Computed values

We ran r2SCAN+rVV10 on orthorhombic calcium manganese selenide (Ca2MnSe3) (Cmcm, orthorhombic) (remark: elastically unstable) and found that its elastic constant C11 is 98.4 GPa, its elastic constant C12 is 29.9 GPa, its elastic constant C13 is 18.7 GPa, its elastic constant C22 is 72.6 GPa, its elastic constant C23 is 17.5 GPa and its elastic constant C33 is 49.8 GPa.